First-principles data

When CH$_3$Cl on hydroxylated α-Al$_2$O$_3$(0001) with 15.3 bridging OH per nm² (molecular adsorbate, areal density 0.73 nm⁻²) is calculated with r2SCAN+rVV10 (remark: not checked against measurements), the binding energy to the surface (negative if bound) is -0.39 eV.
When the Sn(NH$_2$) + H⁺ + 2e⁻ channel in the electron ionization of gas-phase SnH(NH$_2$) is calculated with PBE0-D3(BJ)//ωB97X-D3(BJ) (remark: not checked against measurements), the E$_{th}$ (thermochemical, 0 K) is 16.24 eV.